Computed values

a Si dangling bond (backed by three N) with added S near the interface of Si3N4 on the polar faces of GaN, 1.0 Å into the amorphous Si3N4 from interface 2, the N face, (000-1), of GaN against Si3N4 by DFT-r2SCAN (remark: one site in one model; the site was built around H, so may be tight; a lower structure may be missing; the passivant also bonds to other atoms; its rebonding leaves an atom further out short of a bond; not checked against measurements) → passivation reaction energy (negative if exothermic) exchanging atoms with orthorhombic S8 (Fermi level at mid-gap of GaN) 0.36 eV, passivation reaction energy (negative if exothermic) from H2S, releasing H2 (Fermi level at mid-gap of GaN) 0.64 eV
a Si dangling bond (backed by three C) with added S near the interface of nitrided SiO2 on the polar faces of 4H-SiC, 0.7 Å into the 4H-SiC from interface 1, the Si face, (0001), of 4H-SiC against nitrided SiO2 by DFT-r2SCAN (remark: one site in one model; the site was built around H, so may be tight; a lower structure may be missing; its depth differs with its charge; not checked against measurements) → passivation reaction energy (negative if exothermic) exchanging atoms with orthorhombic S8 (Fermi level at mid-gap of 4H-SiC) -0.58 eV, passivation reaction energy (negative if exothermic) from H2S, releasing H2 (Fermi level at mid-gap of 4H-SiC) -0.29 eV